potassium- and Ta-codoped perovskite CaTiO3 (4 K for Ca, 4 Ta for Ti, 8 f.u.), single stress-free SQS cell, P1 by r2SCAN+rVV10 (remark: not checked against measurements) -> effective number of nearest neighbors around K 10.9, maximum potassium offset with respect to its site in the ideal structure 0.10 Å, mean bond distance around Ti 1.949 Å, shortest Ti bond length 1.813 Å, effective number of nearest neighbors around Ti 5.6, maximum titanium offset with respect to its site in the ideal structure 0.13 Å